DFT results

| Compound | System | Functional | Remark | Result |
|---|---|---|---|---|
| α-cristobalite SiO2(101) with 4.9 single silanols per nm² | etch step (*O)3Si(NH2) + H2O(g) → (*O)2Si(NH2)(OH) + *OH (H2O breaking the Si-O back bond), 1.63 nm² cell | HSE06-D3(BJ)//r²SCAN+rVV10 | - | computed band gap of the thin slab before the reaction step, including surface states 6.97 eV; E<sub>HOMO</sub> − E<sub>vac</sub> of the slab before reaction -8.25 eV; LUMO level of the slab before the etch step (E<sub>vac</sub> = 0) -1.28 eV; computed HOMO–LUMO gap of the thin slab at the transition state, including surface states 6.41 eV; computed bandgap of the thin slab with surface states in the adsorbed-product configuration 6.65 eV |
| OH/4H-SiC(0001) (1 OH per surface Si site) | etch step (*C)3Si(OH) + HBr(g) → (*C)3SiBr + H2O(g) (HBr replacing OH), 0.98 nm² cell | r²SCAN+rVV10 | on the hexagonally stacked one of this polytype's two terraces | computed band gap of the thin slab before the reaction step, including surface states 2.78 eV; computed E<sub>g</sub> (thin slab with surface states, after the step, any gaseous product desorbed) 2.76 eV |
| dimerized Si<sub>0.5</sub>Ge<sub>0.5</sub>(100)-(2×1) with all dimer atoms singly capped by hydrogen | etch step (*Ge)(*GeH)(*Si)SiF + HF(g) + H2O(g) → (*GeH)(*Si)SiF2 + *GeH + H2O(g) (HF breaking the Si-Ge back bond, with H2O as the proton's relay), at the Si that starts bonded to F at 1.61, Si at 2.36, Ge at 2.39 and Ge at 2.46 Å, whose 2.39 Å bond breaks, 1.22 nm² cell | HSE06-D3(BJ)//r²SCAN+rVV10 | its k-points omit Γ, so the gap may be too wide; one random arrangement of the alloy | computed band gap of the thin slab before the reaction step, including surface states 2.02 eV; E<sub>HOMO</sub> − E<sub>vac</sub> of the slab before reaction -5.46 eV; LUMO level of the slab before the etch step (E<sub>vac</sub> = 0) -3.44 eV; computed E<sub>g</sub> (thin slab with surface states, after the step, any gaseous product desorbed) 2.16 eV; E<sub>HOMO</sub> − E<sub>vac</sub> of the slab (after the step, any gaseous product desorbed) -5.62 eV; vacuum-referenced energy of the slab's lowest unoccupied state after reaction and desorption of any volatile product -3.45 eV |
| H-terminated Si(111) (one H per surface Si atom) | etch step (*Si)3Si• + FNO(g) → (*Si)3SiF + NO(g) (the dangling bond taking F from FNO), 1.15 nm² cell | HSE06-D3(BJ)//r²SCAN+rVV10 | its k-points omit Γ, so the gap may be too wide | computed band gap of the thin slab before the reaction step, including surface states 1.49 eV; E<sub>HOMO</sub> − E<sub>vac</sub> of the slab before reaction -5.30 eV; LUMO level of the slab before the etch step (E<sub>vac</sub> = 0) -3.80 eV |
| NH<sub>2</sub>/NH-terminated a-Si<sub>3</sub>N<sub>4</sub> (4.3 NH<sub>2</sub> nm⁻², 4.3 NH nm⁻²) | etch step (*N)2Si(OH)2 + H2O(g) → (*N)Si(OH)3 + *NH (H2O breaking the Si-N back bond; once the site has reacted with 1 H2O), at the Si that starts bonded to O at 1.63, O at 1.66, N at 1.75 and N at 1.79 Å, whose 1.75 Å bond breaks, 1.16 nm² cell | r²SCAN+rVV10 | its edge-sharing tetrahedra may be unusually reactive; one patch of a glass that a learned potential made; one site of one small amorphous model; the surface is metastable, as it has a lower form | computed bandgap of the thin slab with surface states in the adsorbed-product configuration 4.05 eV |
| AlN(10-10) with each topmost Al capped by one OH and each topmost N by one H | etch step *Al + *OH + HF(g) → *Al-F + H2O(g) (HF turning OH into H2O), 0.93 nm² cell | HSE06-D3(BJ)//r²SCAN+rVV10 | the surface is metastable, as it has a lower form | computed band gap of the thin slab before the reaction step, including surface states 5.85 eV; E<sub>HOMO</sub> − E<sub>vac</sub> of the slab before reaction -7.55 eV; LUMO level of the slab before the etch step (E<sub>vac</sub> = 0) -1.69 eV; computed HOMO–LUMO gap of the thin slab at the transition state, including surface states 5.86 eV; computed E<sub>g</sub> (thin slab with surface states, after the step, any gaseous product desorbed) 5.87 eV; E<sub>HOMO</sub> − E<sub>vac</sub> of the slab (after the step, any gaseous product desorbed) -7.78 eV |
| clean α-Al<sub>2</sub>O<sub>3</sub>(0001) surface | etch step (*Br)2(*O)3AlBr → the surface without it + AlBr3(g) (AlBr3 leaving; once the site has reacted with 3 HBr), 1.37 nm² cell | HSE06-D3(BJ)//r²SCAN+rVV10 | the saddle covers only part of the step | computed HOMO–LUMO gap of the thin slab at the transition state, including surface states 5.09 eV |
| fluorinated rutile GeO2(110), with 5.6 terminal F and 5.6 bridging F per nm² | etch step *GeF2 + HCl(g) → *GeF2-Cl + H (on 1 O) (HCl splitting its H-Cl bond), at a site with one Ge that starts bonded to O at 1.84, O at 1.84, O at 1.86, O at 1.86, F at 1.92 and F at 1.92 Å, 1.07 nm² cell | HSE06-D3(BJ)//r²SCAN+rVV10 | sensitive to the slab's thickness | computed band gap of the thin slab before the reaction step, including surface states 4.05 eV; E<sub>HOMO</sub> − E<sub>vac</sub> of the slab before reaction -10.79 eV; LUMO level of the slab before the etch step (E<sub>vac</sub> = 0) -6.74 eV; computed HOMO–LUMO gap of the thin slab at the transition state, including surface states 2.60 eV |
| unpassivated MgO(100) surface | etch step PF3(g) → F (on 2 Mg) + PF2 (on 2 Mg and 1 O) (PF3 breaking its P-F bond), 1.41 nm² cell | HSE06-D3(BJ)//r²SCAN+rVV10 | the product is barely a minimum | computed bandgap of the thin slab with surface states in the adsorbed-product configuration 4.81 eV |
| H-terminated Ge(110) (one H per surface Ge atom) | etch step (*Ge)(*GeH)2GeF + HCl(g) → (*Ge)(*GeH)GeClF + *GeH2 (HCl breaking the Ge-Ge chain bond), 1.36 nm² cell | HSE06-D3(BJ)//r²SCAN+rVV10 | its k-points omit Γ, so the gap may be too wide | computed band gap of the thin slab before the reaction step, including surface states 2.48 eV; E<sub>HOMO</sub> − E<sub>vac</sub> of the slab before reaction -5.36 eV; LUMO level of the slab before the etch step (E<sub>vac</sub> = 0) -2.88 eV; computed HOMO–LUMO gap of the thin slab at the transition state, including surface states 1.89 eV; computed bandgap of the thin slab with surface states in the adsorbed-product configuration 2.32 eV |
| clean InP(110) slab | reaction Ga(CH3)3(g) → Ga(CH3)2* + CH3* (dissociative adsorption; Ga(CH3)2 goes to the P atom and CH3 to the In atom) at two bonded surface atoms (bare In and bare P), 1.47 nm² cell | r²SCAN+rVV10 | its k-points omit Γ, so the gap may be too wide | computed thin-slab band gap including surface states before the reaction 1.96 eV; computed HOMO–LUMO gap of the thin slab at the TS (including surface states) 2.00 eV; computed post-reaction bandgap of the thin slab with surface states included and the products still adsorbed 1.96 eV |
| unpassivated surface of amorphous InGaZnO<sub>4</sub> | etch step COF2(g) → COF (on 1 Ga and 1 O) + F (on 2 Zn) (COF2 breaking its C-F bond), 1.16 nm² cell | HSE06-D3(BJ)//r²SCAN+rVV10 | one patch of a glass that a learned potential made | computed band gap of the thin slab before the reaction step, including surface states 2.99 eV; E<sub>HOMO</sub> − E<sub>vac</sub> of the slab before reaction -8.03 eV; LUMO level of the slab before the etch step (E<sub>vac</sub> = 0) -5.04 eV; computed bandgap of the thin slab with surface states in the adsorbed-product configuration 2.74 eV |